First-principles data

formula, space group, functional, result, observed
BaMoO4, "C2/m, no. 12", DFT (r2SCAN), formation energy -2.70 eV per atom, "BaMoO4 (I41/a): formation enthalpy = -373.8 kcal/mol, or -2.702 eV/atom (298 K)"
Fr2NaDyBr6, "Fm-3m, no. 225", r2SCAN+rVV10, nearest neighbours (Dy–Br) 2.77 Å; nearest neighbours (Na–Br) 2.86 Å; nearest neighbours (Fr–Br) 3.98 Å, -
Sr2Pd6AlP, "R-3m, no. 166", DFT (r2SCAN), permittivity at 633 nm (ε1) 0.68; permittivity at 633 nm (ε2) 16, -
CoIr3, R-3m, DFT (r2SCAN), states at the Fermi level per eV per atom of its element (Co 3d) 1.10; states at the Fermi level per eV per atom of its element (Ir 5d) 0.77, -
NaZnGaBr4, "P21/m, no. 11", r2SCAN+rVV10, distance to the next valence band 0.02 eV, -
Ba2Si3, "Cmcm, no. 63", DFT (r2SCAN), nearest neighbours (Si–Si) 2.36 Å; nearest neighbours (Ba–Si) 3.43 Å, -
ZrAu2, "I4/mmm, no. 139", DFT (r2SCAN), mean Bader charge (Zr) 1.78 e; mean Bader charge (Au) -0.89 e, -
Sc2NiGa, Fm-3m, DFT (r2SCAN), unscreened plasma energy of free electrons 3.11 eV; lowest plasmon 13.86 eV; sunlight absorbed by an opaque piece 48 %; daylight through a 10 nm film 32 %; mean interband ε2 from 800 to 2500 nm 32, -